First-principles data

1. Ge3SSeTe (P1), neutral Li interstitial, 36-atom cell: HLE16 calculated widest DOS gap near the Fermi level E_F 0.976 eV, calculated occupied-unoccupied gap 0.000 eV
2. Y₃Rh₉Sn₃Si₂ (P-62m), Sc incorporated on the Y sublattice, 1 out of 6: PBEsol substitution energy E_sub 0.2 eV
3. BaTeSe₂ (001) (C2/c), t_film = 7.2 Å: HSE12 electron affinity (EA) 3.8 eV
4. ordered Hf₀.₇₅Ti₀.₂₅S₀.₇₅Se₁.₂₅, N incorporated on the Se sublattice (site 1 of 5) in a sheet, 1 out of 15: HSE06 calculated widest DOS gap near the Fermi level E_F 1.162 eV, calculated occupied-unoccupied gap 0.000 eV